Calculated properties

When Ca3Au2Zn9 in No. 71 is calculated with r2SCAN meta-GGA, the plasma frequency is 4.52 eV, the rms Fermi velocity is 6.41 ×10⁵ m/s, the resistivity times mean free path is 16.9 ×10⁻¹⁶ Ω m², the lowest plasma frequency is 4.09 eV, the highest plasma frequency is 5.19 eV and the resistivity times mean free path along best axis is 13.2 ×10⁻¹⁶ Ω m².

We ran r2SCAN+rVV10 on Ba3BiAs4 in No. 71 and found that its shear modulus is 20.1 GPa, its Young's modulus is 52.0 GPa, its Poisson ratio is 0.30, its density is 5.74 g/cm³, its hydrostatic bulk modulus is 41.5 GPa and its universal anisotropy index is 0.50.

When Y3NiIr2Al3 in No. 189 is calculated with r2SCAN meta-GGA, the electrons per atom (filled shells, Al 3p) is 2.3 and the band centre from the Fermi level (filled shells, Al 3p) is -2.93 eV.

We ran r2SCAN meta-GGA on SrGa4 in No. 139 and found that its mean interband ε2 from 800 to 2500 nm is 23.